Simulation summary

| Compound | Symmetry | Case | Functional | Remark | Result |
|---|---|---|---|---|---|
| V + Br system (two neutral atoms in free space) | - | energies in the center-of-mass system, classical scattering by the repulsive branch of the lowest state identified | scalar-relativistic LDA | not checked against measurements | σ_m at 100 eV 3.89 Å²; σ_m at 300 eV 2.39 Å²; σ_m at 1000 eV 1.22 Å²; σ_m at 3000 eV 0.601 Å² |
| molybdenite (MoS2) | No. 194 | H incorporated on the S sublattice (HS) | G0W0 from r²SCAN + r²SCAN+rVV10 relaxation energies | not converged with the cell's size; not checked against measurements | (0/+1) donor level above the valence band 0.22 eV |
| C2H5 + F⁺ + 2e⁻ channel in the electron ionization of gas-phase C2H5F | - | parent molecule: fluoroethane | r²SCAN-D4//ωB97X-D3(BJ) | - | thermochemical threshold E_th(0 K) 22.15 eV |
| elementary step Ru(CH3CH)* + * → Ru* + CH3CH* on Ru(10-11) | - | - | rev-vdW-DF2 | this method puts whole depositions too far uphill | reaction energy for separately adsorbed reactants and products -0.27 eV |
| amorphous In-Ga-Zn oxide (In:Ga:Zn = 1:1:2) | - | O atom (bonded to 1 In, 1 Ga and 1 Zn; 3.05 Å from the defect) at interstitial H (charge -1; as a hydroxyl; nearest metals In at 2.5 Å, In at 2.6 Å, Zn at 2.6 Å, Zn at 2.8 Å and In at 2.9 Å) | LAK on r²SCAN geometries | such values missed their lab check; a learned potential made the glass; metals trap two of the electrons, and in HSE06 such forms are almost never as stable as charge +1 | C_Q (e²qQ/h) of ¹⁷O 3.98 MHz |
| CH2NCCH(ads) → CH2NCC(ads) + H(ads) on NiSi(111) with mixed Ni/Si termination | - | - | RPBE//rev-vdW-DF2 | not checked against measurements | reaction energy for separately adsorbed reactants and products 0.60 eV |
| ordered Hf0.5Zr0.5O2 | No. 65 | P at an interstitial site (P_{i}) | DD-RSH-CAM | a lower state may be missing; this method missed its lab check | (−1/+3) transition level above the valence band 4.73 eV; (−1/+3) transition level below the conduction band 1.72 eV; (−3/−1) transition level above the valence band 4.91 eV; (−3/−1) transition level below the conduction band 1.54 eV |
| reaction Ir(C2H4)2(acac)(g) + 3 (CH3)2NNH2(g) → Ir(s) + 3 CH3NCH2(g) + 2 C2H4(g) + 3 HCN(g) + 2 CO(g) + 13/2 H2(g) | - | acac: acetylacetonate | CCSD(T) with measured sublimation enthalpies | - | enthalpy of reaction at 298 K 5.36 eV |